Simulation summary

## amorphous HfO2 with 6.7 OH per nm², carrying the product of O-H* + Ru(dmpd)2 → O-Ru(dmpd)* + Hdmpd, reaction Ru(dmpd)* + H2 → RuH* + Hdmpd, 1.19 nm² cell
HSE06-D3(BJ)//r2SCAN+rVV10 results
remark: not checked against measurements; a structure isn't fully relaxed; one patch of a glass that a learned potential made; the precursor's own reaction is doubtful; the reference surface relaxed to a lower form
energy of the separated products relative to the separated reactants: 3.11 eV
by-product desorption energy: 3.30 eV

## bare TiN(100) surface, reaction Y(MeCp)3 → C18H20Y* + H* (by C-H scission, on the surface's metal atoms; Y(MeCp)3 = tris(methylcyclopentadienyl)yttrium) at a full inhibitor layer of aniline (bound by aniline → C6H6N* + ½ H2; 4.5 per nm²), 1.78 nm² surface unit cell
rev-vdW-DF2//r2SCAN+rVV10 results
remark: not checked against measurements; a higher saddle may lie on the way; from a constrained structure, not a true saddle
transition-state level, with the zero of energy at the separated reactants: 2.97 eV
barrier height measured from the adsorbed state: 3.44 eV
change in transition-state energy on inhibition, inhibited minus uninhibited, most favourable site on each surface: 2.71 eV